Relaxed structures from a DFT study of a Si vacancy near the interface of Hf0.5Zr0.5O2/SiO2 on Si(001)

They can include metastable forms and reference structures, such as a clean host or a free molecule. Learned potentials proposed many of the starting structures, and made any amorphous part.

A periodic cell (H8Hf34O260Si243Zr32, charge +1, net moment 1 μB), relaxed in HSE06:
577
Lattice="10.8885 10.8885 0 -10.8885 10.8885 0 1.0861 -0.355 38.0228" pbc="T T T"
O -2.557 8.066 0.238
O -8.029 13.573 0.17
O 2.861 13.572 0.172
O -2.559 18.962 0.23
Si -1.422 9.226 0.283
Si -6.856 14.7 0.3
Si 4.035 14.698 0.302
Si -1.42 20.118 0.277
Si 1.597 1.688 0.42
Si 2.01 7.016 0.383
Si 4.114 9.352 0.449
Si 1.598 12.577 0.424
Si 2.012 17.905 0.379
Si -3.68 6.929 0.513
Si -6.774 9.353 0.451
Si -3.679 17.823 0.507
Si -1.709 3.531 0.632
Si -3.381 12.647 0.587
Si 7.508 12.644 0.584
Si -1.708 14.421 0.634
Si 0.249 8.104 1.563
Si -8.062 10.904 1.637
Si 2.83 10.902 1.637
Si 0.248 18.993 1.557
Si 3.023 5.418 1.73
Si -2.41 10.862 1.728
Si 8.48 10.862 1.726
Si -5.217 13.627 1.674
Si 5.673 13.622 1.674
Si 3.024 16.307 1.726
Si -2.578 5.336 1.822
Si -5.25 8.147 1.767
Si 5.64 8.148 1.764
Si -2.578 16.232 1.816
Si 0.103 2.713 1.865
Si 0.104 13.605 1.867
Si -1.097 6.746 3.011
Si -9.36 9.488 3.012
Si 1.534 9.489 3.014
Si -6.618 12.224 2.993
Si 4.275 12.221 2.996
Si -1.098 17.638 3.008
Si 1.559 4.11 3.079
Si -6.549 6.752 3.139
Si 4.343 6.754 3.138
Si -3.853 9.526 3.063
Si 7.038 9.525 3.063
Si 1.562 15.001 3.079
Si -1.105 1.244 3.204
Si -3.963 4.051 3.176
Si -1.104 12.135 3.203
Si -3.963 14.952 3.172
Si -7.981 8.142 4.399
Si -2.481 8.116 4.383
Si 2.915 8.142 4.401
Si -5.261 10.868 4.397
Si 5.632 10.864 4.402
Si -7.963 13.582 4.391
Si -2.539 13.55 4.448
Si 2.931 13.583 4.39
Si -2.481 19.005 4.385
Si -2.543 2.647 4.458
Si -5.247 5.415 4.545
Si 0.212 5.435 4.455
Si -10.637 10.785 4.509
Si 0.258 10.789 4.506
Si -5.247 16.309 4.55
Si 0.213 16.329 4.452
Si -1.166 4.041 5.785
Si 4.251 4.033 5.815
Si -3.833 6.783 5.81
Si 1.572 6.791 5.792
Si -1.149 9.448 5.804
Si -6.607 9.494 5.771
Si 4.291 9.49 5.78
Si -9.288 12.211 5.797
Si -3.906 12.203 5.789
Si 1.61 12.211 5.797
Si 6.988 12.181 5.811
Si -1.154 14.931 5.784
Si 4.256 14.918 5.817
Si -3.829 17.673 5.817
Si 1.565 17.682 5.797
Si -1.152 20.332 5.815
Si 0.194 2.669 7.139
Si -5.231 8.136 7.141
Si -2.524 10.834 7.119
Si -5.254 13.566 7.149
Si 0.217 13.567 7.141
Si 2.915 16.311 7.146
Si -2.502 5.402 7.18
Si 2.91 5.418 7.153
Si 0.207 8.104 7.172
Si 5.665 8.133 7.16
Si 8.359 10.801 7.161
Si -7.945 10.855 7.169
Si 2.955 10.857 7.172
Si 5.644 13.564 7.152
Si -2.496 16.285 7.178
Si 0.201 18.993 7.188
Si 1.534 4.066 8.486
Si -6.596 6.763 8.505
Si 4.303 6.751 8.512
Si -3.864 9.492 8.498
Si 1.573 9.472 8.501
Si -6.582 12.217 8.529
Si -1.167 12.197 8.478
Si 4.327 12.21 8.534
Si 9.709 12.188 8.499
Si -3.886 14.913 8.507
Si 1.574 14.947 8.498
Si 6.994 14.922 8.515
Si 1.567 20.367 8.515
Si -1.154 6.769 8.55
Si 7.036 9.44 8.569
Si -1.146 17.632 8.563
Si 2.909 2.719 9.821
Si 0.172 10.809 9.829
Si 2.973 13.622 9.844
Si 0.194 5.394 9.892
Si 5.647 5.372 9.884
Si -7.936 8.139 9.875
Si -2.529 8.143 9.897
Si 2.956 8.128 9.868
Si 11.042 10.798 9.855
Si -5.197 10.856 9.861
Si 5.704 10.853 9.891
Si -2.532 13.544 9.858
Si 8.344 13.545 9.87
Si 0.232 16.281 9.893
Si 5.643 16.29 9.88
Si 8.36 8.035 9.98
Si 1.544 1.321 11.091
Si 1.599 12.185 11.053
Si -1.216 4.042 11.211
Si 4.279 4.034 11.242
Si -3.91 6.778 11.234
Si 1.564 6.789 11.218
Si -6.533 9.499 11.21
Si 4.364 9.472 11.214
Si -1.152 14.891 11.188
Si 1.593 17.664 11.237
Si -1.194 9.518 11.284
Si 9.702 9.455 11.307
Si -3.862 12.192 11.273
Si 7.025 12.198 11.31
Si 4.31 14.951 11.295
Si 6.998 6.607 11.363
Si 0.156 2.605 12.442
Si -7.927 10.93 12.418
Si 2.986 10.92 12.423
Si 0.225 13.45 12.408
Si -2.563 5.423 12.587
Si 2.909 5.421 12.578
Si -5.213 8.149 12.646
Si 0.201 8.138 12.589
Si 5.715 8.122 12.643
Si -5.313 13.489 12.56
Si 2.958 16.365 12.637
Si 0.242 19.007 12.623
Si -2.562 10.845 12.728
Si 8.34 10.804 12.717
Si 5.681 13.582 12.678
Si -2.428 16.154 12.726
Si 1.498 3.99 13.734
Si 1.509 14.878 13.705
Si -9.219 9.575 13.774
Si 1.611 9.612 13.75
Si -1.176 6.784 13.937
Si -1.127 12.259 13.948
O -2.954 15.074 13.928
Si 4.114 6.969 13.95
Si -6.623 12.16 13.957
Si 4.273 12.18 13.951
Si 9.779 12.179 13.954
Si -1.094 17.628 13.994
Si 7.002 14.981 14.051
Si 4.243 17.788 14.068
Si 7.011 9.432 14.168
Si -3.891 9.454 14.159
Si -1.968 14.208 14.975
Si 2.629 2.503 15.097
Si 0.025 5.157 15.08
Si 2.613 13.396 15.098
Si -0.129 15.796 15.066
Si 0.568 0.174 15.181
Si -2.175 2.938 15.213
Si 3.23 8.83 15.244
Si 0.522 11.095 15.195
Si -5.045 5.751 15.331
Si -7.615 8.75 15.252
Si -5.791 10.367 15.256
Si 5.11 10.381 15.251
Si -2.656 7.826 15.469
Si 8.27 7.801 15.467
O 1.569 1.383 15.631
Si 5.546 6.21 15.567
O 1.561 12.268 15.636
O -1.06 4.057 15.681
O 7.046 6.68 15.726
O -3.828 6.741 15.775
H 0.827 5.782 16.154
O -2.794 13.688 16.294
H 0.563 16.175 16.302
O 3.058 3.342 16.427
O 3.026 14.223 16.43
O 8.176 13.058 16.549
O 0.297 10.26 16.588
H -5.5 10.808 16.65
O 0.315 21.135 16.58
O 2.482 8.682 16.713
H 5.388 10.775 16.66
O 5.101 16.301 16.738
O 2.484 19.532 16.718
O 5.004 5.566 16.894
O -1.978 8.101 16.944
O -2.035 18.946 16.981
Si 1.268 9.385 17.57
Si 1.286 20.261 17.562
Si -3.025 13.783 17.909
O 6.491 14.47 17.885
Si 2.556 3.384 17.97
O -0.862 5.93 17.985
Si 7.857 13.62 18.035
Si 2.605 14.276 17.993
O -4.456 14.557 17.989
O -0.836 16.848 18.039
O 1.045 3.993 18.075
Si 5.325 15.553 18.144
Si -1.109 7.517 18.196
O 0.332 8.252 18.227
O 1.102 14.901 18.166
Si -1.119 18.426 18.24
O 0.308 19.173 18.241
Si 5.248 4.71 18.27
O -1.624 14.43 18.443
O -1.671 3.493 18.512
O -8.248 12.788 18.56
O 2.676 12.786 18.583
O 3.769 4.215 18.691
Si -0.402 4.518 18.655
O -8.921 10.269 18.718
O 1.952 10.277 18.727
O 3.851 15.089 18.655
Si -0.354 15.439 18.697
O -3.349 12.447 18.76
O 7.425 12.438 19.018
O -4.94 5.598 19.307
O 5.856 5.666 19.404
Si -8.838 11.663 19.544
O -1.882 7.769 19.62
Si 2.066 11.667 19.562
O -1.9 18.682 19.659
O 0.548 1.276 19.911
O -4.234 10.188 19.907
O 0.572 12.186 19.929
O 6.636 10.124 20.018
Si -3.374 11.564 20.142
O -0.17 4.778 20.22
Si 7.513 11.476 20.302
O -0.18 15.681 20.264
O -1.792 11.257 20.405
O 9.109 11.181 20.467
Si -4.505 5.259 20.833
O -7.961 11.529 20.881
O 2.938 11.507 20.901
Si -4.521 16.157 20.901
Si -0.516 1.062 21.085
O -3.058 4.616 21.111
Si -0.525 11.976 21.071
O -3.073 15.5 21.099
Si -1.674 8.045 21.213
Hf -4.864 8.888 21.249
Si -1.697 18.94 21.259
Hf 5.99 8.868 21.375
O -4.514 6.742 21.505
O -0.486 8.995 21.548
O -3.871 12.238 21.525
O -5.606 15.105 21.515
O 5.298 15.111 21.478
O 6.374 6.741 21.584
O -0.496 19.872 21.595
O 3.265 5.819 21.728
O 7.072 12.133 21.695
O 3.282 16.708 21.698
Zr -1.163 4.519 21.848
O -0.862 2.454 21.91
O -6.692 8.298 21.924
O 4.143 8.292 21.935
O -0.851 13.365 21.903
Zr -1.184 15.411 21.881
O -3.019 8.652 21.998
O -1.552 6.655 22.09
O 7.866 8.652 22.081
O -1.577 17.539 22.115
O 2.84 3.214 22.21
O 1.553 7.736 22.202
O 2.877 14.089 22.206
Si 3.906 15.315 22.239
O 1.597 18.649 22.16
Si 3.884 4.424 22.262
O 0.132 0.32 22.372
Si 3.02 7.243 22.433
O 0.07 11.206 22.369
Si 3.058 18.138 22.401
O -5.41 10.313 22.554
O 5.39 10.332 22.642
Hf -7.77 11.994 22.797
Hf 3.156 11.978 22.813
Zr 0.681 9.278 23.144
Zr 0.715 20.157 23.141
O 0.395 4.845 23.185
O 0.398 15.733 23.192
O -8.282 10.023 23.287
O 2.568 10.023 23.317
Zr -3.304 6.701 23.353
Zr 7.592 6.719 23.418
Hf -4.297 11.839 23.463
Hf 6.584 11.795 23.595
O -6.008 12.865 23.56
O 4.894 12.877 23.63
O 1.582 12.754 23.73
O 1.574 1.876 23.755
O 3.839 4.645 23.913
O -4.415 5.082 23.859
O 3.846 15.547 23.89
O -4.418 15.972 23.873
Hf -0.458 1.593 23.985
O -2.031 4.931 23.962
Hf -0.455 12.484 23.979
O -2.483 12.933 23.979
O 8.408 12.927 24.043
O -2.03 15.826 23.986
O 3.344 7.261 24.101
O -4.99 7.668 24.112
O 5.874 7.679 24.122
Zr -6.413 9.261 24.13
O 3.369 18.15 24.07
Hf 1.836 3.88 24.232
Zr 4.424 9.261 24.197
Hf 1.855 14.762 24.212
O 0.579 7.886 24.712
O 0.604 18.759 24.694
Zr -0.465 6.081 24.776
O -2.163 7.497 24.824
O -0.252 10.685 24.789
O 10.633 10.68 24.79
Zr -0.447 16.959 24.801
O -4.636 10.253 24.873
O -2.139 18.399 24.863
O 6.245 10.21 24.951
Hf 5.048 16.869 25.033
Hf 5.038 5.977 25.051
O -7.182 11.277 25.093
O 3.715 11.252 25.122
Zr -3.388 14.56 25.072
Zr 7.511 14.565 25.071
O 0.11 3.111 25.309
O 0.119 14.002 25.298
O 1.38 5.531 25.5
O -4.316 12.644 25.506
O 1.405 16.415 25.497
O 6.582 12.625 25.583
Zr -6.348 13.125 25.743
Zr 4.547 13.134 25.785
O 2.707 3.051 25.943
O 2.708 13.936 25.932
O -7.172 8.829 26.04
O -5.306 14.961 25.981
O 5.588 14.961 25.968
Hf 2.143 7.364 26.071
O 3.702 8.815 26.098
Hf 2.171 18.256 26.052
O -4.175 6.307 26.376
O 6.716 6.306 26.375
O 3.756 6.091 26.57
O -2.259 9.788 26.564
O 8.632 9.793 26.602
O 3.773 16.984 26.561
O -1.103 6.041 26.652
O -1.085 16.92 26.673
Hf -2.582 7.619 26.835
Hf -0.351 10.477 26.836
Hf 10.544 10.481 26.838
Zr -4.052 10.682 26.759
Zr 6.834 10.669 26.827
O 1.472 0.815 26.914
Hf 8.312 7.62 26.867
O 1.271 9.16 26.937
O 1.467 11.707 26.92
O 1.279 20.043 26.921
O -2.899 3.788 26.97
Zr -7.855 10.511 26.951
Zr 3.025 10.513 26.986
O -2.901 14.669 26.965
O -0.942 1.505 27.122
O -0.946 12.394 27.102
Hf 0.932 2.752 27.213
Hf 0.929 13.644 27.205
O -6.166 11.816 27.366
O 4.713 11.814 27.401
O 6.536 8.829 27.631
O -4.369 8.86 27.6
Zr -4.384 4.964 27.951
Zr -4.387 15.842 27.953
O 1.894 6.911 28.111
O -0.927 7.953 28.103
O 1.913 17.805 28.097
O -0.922 18.834 28.12
O -3.617 12.065 28.193
O 7.279 12.065 28.24
O -0.497 3.958 28.261
O -0.499 14.835 28.264
O 2.249 3.798 28.385
Hf -2.012 13.42 28.45
O 2.251 14.684 28.379
Hf 8.879 13.432 28.457
O -5.972 14.581 28.514
O 4.92 14.577 28.496
Zr 3.355 5.507 28.559
O -2.862 6.209 28.605
Zr 3.358 16.397 28.551
O -2.86 17.086 28.611
Hf -0.931 5.897 28.817
Hf -0.927 16.775 28.831
O -5.68 6.44 28.904
O 5.208 6.431 28.909
O -8.102 9.735 28.931
O -0.273 10.364 28.926
O 10.632 10.358 28.925
O 2.766 9.741 28.96
Zr 0.833 19.427 29.047
Zr 0.816 8.545 29.055
Zr -5.278 12.796 29.254
Zr 5.613 12.809 29.267
O 0.918 1.897 29.429
Hf -5.108 8.375 29.444
O 0.916 12.784 29.434
Hf 5.781 8.356 29.466
O -3.589 14.372 29.473
O 7.299 14.383 29.481
O -5.478 10.503 29.698
O 5.411 10.485 29.696
O -7.15 12.416 29.944
O 3.744 12.417 29.96
O 0.177 6.959 30.192
O 0.199 17.841 30.191
Hf 2.363 2.987 30.272
O -1.64 12.775 30.332
O 9.259 12.782 30.337
Hf 2.361 13.875 30.27
O 2.903 5.119 30.443
O -3.511 8.241 30.449
O 2.912 16.002 30.435
O 7.385 8.224 30.46
Hf -7.274 10.388 30.581
Hf 3.625 10.388 30.595
Zr 10.891 11.399 30.65
Zr -0.002 11.399 30.655
O -1.335 4.673 30.83
O -1.333 15.563 30.832
O -6.455 8.509 30.963
O 4.431 8.502 30.979
O 0.882 9.38 30.969
O 0.912 20.268 30.959
O -5.037 13.406 31.323
O 5.853 13.41 31.33
Zr -2.966 14.151 31.481
Zr 7.927 14.153 31.487
O 1.977 0.872 31.669
O 1.067 3.704 31.729
O 1.973 11.757 31.675
O 1.068 14.597 31.726
Si -0.298 4.513 32.045
Si -3.169 8.438 32.013
Si 7.729 8.431 32.02
Si -0.296 15.405 32.049
O 3.516 3.397 32.134
O 3.513 14.284 32.137
O -3.797 4.958 32.179
Hf 0.275 7.88 32.226
O -3.801 15.844 32.173
Hf 0.29 18.771 32.22
O 2.409 7.23 32.342
O -1.711 7.878 32.273
O 2.417 18.12 32.331
O -1.697 18.767 32.271
O -3.411 9.985 32.387
O 7.483 9.979 32.388
O -0.999 11.028 32.368
O 9.894 11.019 32.361
Zr 2.523 5.2 32.547
Zr 2.529 16.09 32.543
Si -6.052 13.503 32.595
Si 4.834 13.503 32.599
O 0.352 5.831 32.698
O -3.069 12.624 32.72
O 7.824 12.618 32.716
O 0.356 16.723 32.699
O -4.364 7.624 32.847
O -7.662 9.858 32.764
O 3.224 9.857 32.772
O 6.536 7.619 32.856
O 4.757 5.984 33.045
Hf -6.811 7.977 33.028
Hf 4.069 7.973 33.041
Si -2.471 11.161 33.01
Si 8.424 11.156 33.007
O -6.621 12.024 32.971
O 4.265 12.022 32.97
O 4.756 16.87 33.038
Si -8.128 11.38 33.063
Si 2.756 11.379 33.068
O -1.089 3.604 33.168
Si -4.489 5.975 33.189
Si 6.402 5.972 33.191
O -1.084 14.494 33.171
O -5.459 14.211 33.94
O 5.429 14.208 33.943
O 0.298 8.716 34.027
O 0.308 19.606 34.022
O 1.934 0.791 34.382
O 1.933 11.677 34.389
O 2.454 5.234 34.501
O 2.459 16.124 34.497
O -3.688 5.863 34.605
O -2.623 10.968 34.63
O 8.273 10.966 34.627
O -3.679 16.741 34.602
Si -0.883 3.44 34.824
Si -0.879 14.328 34.827
O 3.43 7.646 34.904
O 3.438 18.536 34.892
O 0.638 2.884 35.183
O 0.641 13.772 35.188
O -2.069 13.392 35.349
O 8.817 13.391 35.348
O -1.608 18.345 35.348
O 3.495 2.528 35.431
O -1.247 4.906 35.386
O -1.616 7.457 35.355
O 3.497 13.413 35.434
O -1.24 15.794 35.392
Si 1.968 1.943 35.532
Si 2.464 6.483 35.528
Si -0.125 8.136 35.46
Si 1.969 12.829 35.538
Si -5.77 13.68 35.464
Si 5.121 13.675 35.467
Si 2.472 17.375 35.521
Si -0.118 19.026 35.454
Si -2.392 6.057 35.575
Si -3.061 12.139 35.649
Si 7.829 12.135 35.646
O -4.67 12.469 35.603
O 6.219 12.463 35.601
Si -2.386 16.945 35.572
O 0.957 6.995 35.824
O 0.966 17.888 35.821
O -0.081 9.203 36.716
O -5.451 14.668 36.725
O 5.443 14.663 36.727
O -0.077 20.094 36.71
O 1.885 1.236 36.99
O 2.887 5.9 36.987
O 1.886 12.122 36.995
O 2.896 16.791 36.98
O -3.014 5.98 37.074
O 8.161 11.673 37.149
O -3.013 16.874 37.069
O -2.73 11.677 37.152
H -0.146 3.604 37.326
H -5.036 9.574 37.268
H 5.849 9.57 37.263
H -0.145 14.491 37.327
O -6.774 7.872 38.002
O 4.114 7.869 38.003
